DFT results

(001)-oriented monoclinic HfO2 after surface hydroxylation (7.6 × 10¹⁴ OH/cm² in bridging sites), surface O atom (bonded to 2 Hf; accepting an H bond from N; 0.6 Å below the adsorbate-free surface's top heavy atom) beside reacted Zr(NMe2)4 (turned into C8H26N4Zr (with H2 from the slab, on O)), surface coverage 0.95 nm⁻² | r2SCAN+rVV10 (remark: other products may be lower) | length of the shortest oxygen–hafnium bond: 1.99 Å | distance from O to its farthest bonded Hf neighbor: 2.06 Å | H···A distance as acceptor A in N–H···A: 1.82 Å